compound  space group  case  theory  result
Bi2Mn2Ca  P-3m1, trigonal  V(Mn)^0 defect, 30-atom simulation cell  r2SCANh  calculated widest band gap in the vicinity of the Fermi level 0.308 eV; calculated gap between the highest occupied and lowest unoccupied levels 0.000 eV; net spin magnetic moment per cell 5 μB; highest spin magnetic moment among all atomic sites 4.395 μB
SnSi10C  Pm, monoclinic  -  GAM  calculated gap between the highest occupied and lowest unoccupied levels 0.000 eV